Simulation summary

crystal, symmetry, system, method, cell volume per atom [Å³/atom]
CoSn₄, No. 125, biaxially strained by -0.5% in the (001) plane, HSE06, 21.5